Simulation summary

1. Sr<sub>2</sub>Pt<sub>2</sub>In (100) (space group C2/c), 19.9 Å film: r2SCAN meta-GGA surface energy γ 0.86 J m-2
2. KAu<sub>3</sub>Sn<sub>3</sub> (010) (space group Pmmn), 11.5 Å film: HSE06 hybrid DFT (remark: doubtful: it includes the strain energy of another functional's geometry) surface energy γ 0.54 J m-2